Simulation summary

Formula & Space group & Case & Functional & Lowest optical phonon at the zone centre (negative if imaginary) [cm⁻¹] \\
\hline
MgVPO$_{2}$F$_{8}$ & No. 8 & - & rVV10 & 30.55 \\
Co$_{2}$SnSi$_{2}$ & No. 164 & - & DFT (PBEsol) & 102.4 \\
AgAl$_{2}$S$_{3}$I & No. 8 & on the lattice of AgGa2S3I & MACE-MPA-0+D3(BJ) (machine-learned potential) & 28.25 \\
Al$_{3}$VO$_{4}$Cl$_{4}$ & No. 42 & - & r2SCAN+D3(BJ) & 112.9 \\